DFT results

HSE06 hybrid DFT predicts that a Si dangling bond (backed by three O) near the interface of nitrided SiO2 on Si0.75Ge0.25(110) strained to Si (6.1 Å into the amorphous SiO2 from interface 1) (remark: one site in one model; one charge is only metastable; this method missed its lab check) has an energy of the 0/-1 transition level relative to the valence-band edge of Si0.75Ge0.25 of 1.84 eV. B2GP-PLYP-D3(BJ)//ωB97X-D3(BJ) predicts that the gas-phase dissociative ionization e⁻ + NiCpF → NiF⁺ + Cp + 2 e⁻ (remark: not checked against measurements) has a 0 K thermochemical limit for the reaction of 12.81 eV. PBEsol at r2SCAN's lattice predicts that N_{i}–N_{i} in wurtzite GaN (space group P6_3mc) (charge +2, Cs symmetry) (remark: the defect has a further local mode, which wasn't calculated) has a length of the defect's shortest N-N bond of 1.286 angstrom. ωB97M-V//ωB97X-D3(BJ) gives the RhCl2 + HCl abstraction channel of the gas-phase H + RhCl3 reaction a Eckart tunneling factor at the highest transition state (100 °C, doublet path) of 1, a Eckart tunneling factor at the highest transition state (200 °C, doublet path) of 1, a Eckart tunneling factor at the highest transition state (300 °C, doublet path) of 1 and a Eckart tunneling factor at the highest transition state (400 °C, doublet path) of 1. scalar-relativistic r2SCAN gives a single gas-phase pair of neutral Ba and W atoms (lowest electronic state found, the interaction energy over the bare nuclei's repulsion) (remark: not checked against measurements; lacks spin-orbit coupling, which matters here) a screening function Φ(R = 2 Å) of 7.97e-05, a screening function Φ(R = 2.2 Å) of 7.23e-06, a screening function Φ(R = 2.4 Å) of -3.14e-05 and a screening function Φ(R = 2.6 Å) of -5e-05. r2SCAN meta-GGA predicts that cubic zinc-blende AlN with 16.7% of the cations substituted by Gd (stress-free, one quasi-random Al40Gd8N48 cell) (remark: not checked against measurements) has an energy referenced to the wurtzite polymorph of 73.9 meV per formula unit. RPBE//rev-vdW-DF2 gives Mo((CH3)3CN)2(N(CH3)2)2 adsorbed on Mo(321) precovered with 5.4 Al per nm² (1.67 nm² cell) (remark: the same calculation in rev-vdW-DF2 missed its lab check on clean surfaces) an adsorption energy E_ads (negative = bound) of 0.96 eV. r2SCAN+rVV10//rev-vdW-DF2 gives CHC adsorbed on Co/Si-terminated CoSi(100) precovered with 16.2 Si per nm² (1.17 nm² cell) (remark: the same calculation in rev-vdW-DF2 missed its lab check on clean surfaces; the surface itself rearranges; the layer rearranges into a lower form than its reference; the layer is metastable; the slab's lower magnetic state isn't used) an energy of formation from CH4(g) and H2(g) of 2.38 eV and a ΔE_ads relative to the clean surface (positive = weaker adsorption) of -1.13 eV. DFT (PBEsol) gives MoSi2 (space group I4/mmm) (C11b structure, in shear on (013) along [100], other stresses relaxed) a true shear stress at a shear strain of 21% of 29.4 GPa, a true shear stress at a shear strain of 22.8% of 28.5 GPa and a true shear stress at a shear strain of 24.5% of 25.7 GPa. PBE0-D3(BJ) on r2SCAN+rVV10 geometries predicts that one N2 molecule in fluorosilicate glass (SiOF) with 7% F (modelled as Si36F8O68) (at one cell's lowest site, centred 2.98 Å from the nearest atom of the undisturbed glass, closest contact N to F 3.07 Å) (remark: not checked against measurements; the glass is a bond-switching model) has an energy of solution from the gas phase (negative if energetically favourable) of -0.24 eV. HISS predicts that V_O near the SiO2/4H-SiC(11-20) interface (4.7 Å into the amorphous SiO2 from interface 2, at a site bonded to 2 Si) (remark: one site in one model; a metastable level in HSE06; not converged with the cell's size; the same calculation in HSE06 missed its lab check) has a (+2/+1) charge transition level above the VBM of 4H-SiC of 2.08 eV. HSE06-D3(BJ)//r2SCAN+rVV10 gives the etch step (*Si)2(*SiF)Si• + ClF3(g) → (*Si)2(*SiF)SiF + ClF2(g) (the dangling bond taking F from ClF3) on Si(100)-(2×1), with one F on each dimer atom (1.18 nm² cell) (remark: not checked against measurements) an initial-state adsorption energy E_ads (negative values indicate binding) of -0.37 eV.